Computed values

- Zr3Se2S4, sheet: r2SCAN reciprocal of the direction-averaged inverse hole effective mass 0.266 mₑ
- GeSi2N4 (P2_1/m, no. 11), (010) facet, t_film = 6.0 Å: PBE IP 6.15 eV
- PZT 50/50 (Pmm2, no. 25): RPBE (remark: doubtful: it includes the strain energy of another functional's geometry) formation energy per atom -2.23 eV per atom
- Pb2SSe (C2/m), (010) surface, 10.5 Å film: LDA vacuum work function 4.60 eV
- ordered NbAs0.25P0.75 (Cm, no. 8), substitutional Ge on the P site (site 2 of 3), +1% biaxial strain in the (001) plane ({101} in the parent tetragonal cell), 1/9 doping: LDA lattice parameter a 11.90 angstrom, b-axis length 3.350 angstrom, lattice parameter c 6.687 angstrom, average distance from the impurity site to the 6 nearest atoms 2.577 angstrom, relative change in mean atomic volume 0.657 %
- ThMnSe3 (Cmcm, no. 63), substitutional P on the Se site (5-fold site), 5.56% P substitution: PBEsol (remark: not the ground state) density of states N(E) averaged over approximately E_F ± 0.4 eV 0.356 states/eV per atom, spin polarization around the Fermi energy 28.54 %, total spin magnetic moment of the cell 26.48 μB, largest local magnetic moment (spin contribution) 3.885 μB
- SnPb2Ge3Se6, two-dimensional structure: PBE mixing energy relative to isostructural SnGeSe2 and PbGeSe2 sheets -0.303 meV per atom
- silicon-I: HSE06@PBE theoretical direct gap E_g,dir 3.299 eV; vs lab value: smallest direct gap = 3.4 eV (diamond, approximate)
- copper germanium selenide (Cc, no. 9), (010) facet, t_film = 11.8 Å: PBEsol nearest-neighbor distance averaged over all atoms 2.367 angstrom, height difference between the highest and lowest nuclei in the film 10.29 angstrom, minimum distance between any two atoms 2.328 angstrom
- antimony telluride (Pnma, no. 62), two-dimensional structure, N = 2 layers: PBE+D3 cleavage energy E_cl 0.39 J/m²
- W4TaMo3 (Pm): r2SCAN formation energy per atom 0.08 eV per atom
- germanium selenide, substitutional Sb on the Ge site in a sheet, substitution level 1/16: PBEsol vacuum work function 3.55 eV
- Al2Ir (P4/mmm, no. 123), neutral H interstitial defect, supercell of 24 atoms: PBE density of states N(E) averaged over approximately E_F ± 0.4 eV 0.279 states/eV per atom
- LaBC (I4mm, no. 107), neutral C-site vacancy, vs. pure elements, 24 atoms/cell: PBEsol formation enthalpy 0.31 eV
- monoclinic zirconia, (010) facet, t_film = 10.4 Å: r²SCAN+rVV10 (remark: doubtful: it includes the strain energy of another functional's geometry) E_surf 2.82 J/m²; vs lab value: ZrO2 (monoclinic, P21/c): mean surface energy = 3.4 J/m² (surface enthalpy, anhydrous surface, averaged over facets, calorimetry on nanoparticles)
- hcp germanium, (0001) facet, t_film = 10.0 Å: PBEsol density of states N(E) averaged over approximately E_F ± 0.2 eV 0.478 states/eV per atom
- Al2Ga2As3Sb (Pmm2): rSCAN (remark: doubtful: it includes the strain energy of another functional's geometry) formation energy per atom -0.46 eV per atom
- GaAlO3 (R-3, no. 148), (10-11) facet, t_film = 4.1 Å: PBE E_surf 1.08 J/m²
- Pt2Ni3Cu, thin film exposing the (001) face, t_film ≈ 12 Å, surface ∥ parent {101}_tet: PBE (remark: doubtful) density of states N(E) averaged over approximately E_F ± 0.2 eV 1.713 states/eV per atom
- 3R-molybdenum diselenide: r²SCAN+D3(BJ) average electron effective mass 0.61 mₑ; vs lab value: MoSe2 (P63/mmc): electron mass = 0.8 m_e (monolayer)
- GaAl2P3 (Imm2): PBEsol atomic volume 20.3 A^3/atom
- Ni3Zn2O8 (P6_3mc, no. 186), neutral Zn-site vacancy (6-fold site), supercell of 26 atoms: PBE total spin magnetic moment of the cell 2 μB, largest local magnetic moment (spin contribution) 0.323 μB
- MnPtAs (F-43m, no. 216), (110) facet, t_film = 4.2 Å: PBE theoretical band gap 0.00 eV
- CoNiCu (P3m1), (11-20) surface, 6.2 Å film: PBEsol net magnetization 0.78 Bohr magnetons per atom
- Sr3Zn4Sb4 (C2/m, no. 12), neutral Sr-site vacancy (17-fold site), vs. pure elements, 33 atoms/cell: PET-OMAD-S (machine-learned potential) formation enthalpy 2.02 eV
- CsLaCdN2 (Cmc2_1, no. 36): PBEsol lattice parameter a 3.702 angstrom, b-axis length 18.20 angstrom, lattice parameter c 6.173 angstrom, calculated density 6.585 g/cm³, nearest-neighbor distance averaged over all atoms 2.434 angstrom, minimum distance between any two atoms 2.248 angstrom
- indium monotelluride (P-6m2, no. 187), two-dimensional structure, N = 2 layers: LDA reciprocal of the direction-averaged inverse hole effective mass 1.304 mₑ
- Mo2CrN3 (P-6m2, no. 187): MACE-MPA-0 (machine-learned potential) polycrystalline shear modulus in the Voigt-Reuss-Hill approximation 176.0 GPa, VRH-averaged elastic modulus E 459.2 GPa, C11 603.0 GPa, C12 280.1 GPa, C13 244.5 GPa, C33 800.8 GPa
- CoNiIrSi6 (Imm2, no. 44): LDA (remark: doubtful: it includes the strain energy of another functional's geometry) formation energy per atom -0.56 eV per atom
- tetragonal copper(I) tetraiodomercurate(II), (101) facet, t_film = 10.8 Å: r2SCAN conduction band minimum below the vacuum level 4.15 eV
- VW (Cmmm, no. 65), (010) facet, t_film = 11.0 Å: PBE vacuum work function 4.77 eV
- cadmium selenide, thin film exposing the (10-10) face, roughly 15 Å in thickness, outermost Se sites occupied by Te: PBE0@PBE theoretical band gap 1.96 eV